DFT results

| compound | symmetry | system | functional | remark | result |
|---|---|---|---|---|---|
| cubic Sn3Y4 (100) surface | I-43d | - | r²SCAN | - | surface energy σ 1.11 J/m2 |
| orthorhombic BaMg2Sb2 | Pnma | hydrogen interstitial defect | the study of a defect (r2SCAN+rVV10, against HSE06's band edges) | - | defect formation energy (DFE) with EF at the center of the band gap, under defect-favoring growth conditions 1.28 eV |
| rhombohedral Ir3La2Pt | R-3m | - | r²SCAN | - | cell volume per atom 19.2 Å3/atom |
| monoclinic B2DyNi2 (11-1) surface | C2/c | - | RPBE | - | RPBE activation energy for N2* dissociation 1.36 eV; DFT-RPBE N2 dissociation barrier starting from the gas-phase molecule 0.71 eV; E_ads(dissociated N2, adjacent fragments, RPBE) 0.16 eV; RPBE transition-state energy for N2 dissociation 0.71 eV; RPBE E_ads(N2, molecular) -0.65 eV |
| hexagonal InNdNi | P-62m | - | r²SCAN | - | formation energy per atom -0.50 eV per atom |
| alpha-Cl2Zn (101) surface | - | - | band alignment in G0W0 (on r2SCAN's bands) | - | IP (G0W0) 10.69 eV; one-shot GW electron affinity at the most stable facet 3.88 eV |
| Mg-doped Cu2O (10^18 cm⁻³) grown at 700 °C with an anion share of 1 | - | - | r2SCAN | in holes, at the solubility limit | log10 of the maximum achievable doping in cm⁻³ 19.39 |
| Na2B3N3S | P321 | (0001) surface | r2SCAN+rVV10 | - | VBM depth below vacuum (semi-local functional) 3.58 eV; EA (semi-local DFT) 1.02 eV |